Computed values

hcp silver(0001) slab, 7.3 Å film by WC (remark: doubtful) => mean density of states in a window of roughly ±0.2 eV centred on EF 0.312 states/eV per atom
NaHg(001) slab (Cmcm, no. 63), 5.3 Å film by DFT (PBEsol) => mean density of states in a window of roughly ±0.2 eV centred on EF 0.383 states/eV per atom
V2Cl (C222, no. 21) by DFT-LDA => mean density of states in a window of roughly ±0.2 eV centred on EF 1.051 states/eV per atom, ⟨vF⟩ 2.285 10⁵ m/s
NiAs (nickel arsenide), (11-20) film, about 7 Å thick, with Co for the outermost Ni by DFT (PBE) => mean density of states in a window of roughly ±0.2 eV centred on EF 0.609 states/eV per atom